DFT results

MgSnSSe in C2/m
functional: PET-OMAD-S+D3(BJ) (machine-learned potential)
formation energy: -0.95 eV/atom

rhombohedral AsCd2O6Y in R3, #146
functional: GAM
remark: doubtful: it includes the strain energy of another functional's geometry
formation energy: -1.53 eV/atom

monoclinic Ag2BaGeS2Te2 in C2, #5
functional: HSE06 hybrid DFT
formation energy: -0.75 eV/atom

cubic IrSnTa in F-43m, #216
functional: RPA@r²SCAN
formation energy: -0.59 eV/atom

PdAu2In in P4/mmm
functional: DFT (PBEsol)
formation energy: -0.29 eV/atom

CoGe in Pnma
functional: PET-OMat-S (machine-learned potential)
formation energy: -0.21 eV/atom

tetragonal AuGaMg2O4 in I-42m, #121
functional: r2SCAN meta-GGA
formation energy: -1.93 eV/atom

monoclinic ClF2Li in C2/m, #12
functional: DFT (PBEsol)
formation energy: -1.66 eV/atom

orthorhombic AlB2InP3Sb in Pmm2, #25
functional: PET-MAD-S 1.6 (machine-learned potential)
formation energy: -0.04 eV/atom

orthorhombic Mo7Ta in Cmmm, #65
functional: r2SCAN meta-GGA
formation energy: -0.07 eV/atom

Rb3K3Hg3TeSe2 in Imm2
functional: PET-OMAD-S+D3(BJ) (machine-learned potential)
formation energy: -0.76 eV/atom

AgIn2AlF6 in Fm-3m
functional: LAK
formation energy: -2.70 eV/atom